Computed values

According to rev-vdW-DF2, single Li atom on unsupported 1H-phase TaS2 monolayer with one substitutional O at an upper-face S site (at the transition state for crossing the sheet) has a nearest-neighbor Li–Ta distance of 2.48 angstrom and a structural deformation energy of the sheet of 2.78 eV.